fluorinated monoclinic HfO2(001), with 7.6 bridging F per nm², C atom (bonded to H, O and 2 C) of intact adsorbed iPrOH, coverage 0.95 per nm² by PBEsol ΔSCF on r2SCAN+rVV10 geometries (remark: not checked against measurements; one of several forms of this termination; the surface is metastable, as it has a lower form) -> ΔE_B(C 1s) relative to C(H, O, 2 C) in gaseous iPrOH 0.05 eV
gaseous PtCl2(PMe3), name: dichloro(trimethylphosphine)platinum by ωB97M-V without VV10//ωB97X-D3(BJ) (remark: not checked against measurements) -> α_iso (static, electronic) 18.9 Å^3
tetragonal AlTi [No. 123], L1_0 structure, uniaxial strain normal to (001), lateral lattice fixed by PBEsol (remark: past the first instability in r2SCAN) -> tensile stress (true) at 42% extension 27.4 GPa
AlN, rhenium substitutional on aluminum, charge -1, spin 5/2, about C3v symmetry, nucleus: Al with 4 N at 1.88 to 1.90 Å, 5.3 Å from the atom with the most spin, mean of 6 alike by HSE06 (remark: the isotropic part lacks core polarization) -> smallest-magnitude principal value of the ²⁷Al hyperfine tensor 1.21 MHz, intermediate-magnitude principal value of the ²⁷Al hyperfine tensor 1.25 MHz, largest-magnitude principal component of A(²⁷Al) 1.79 MHz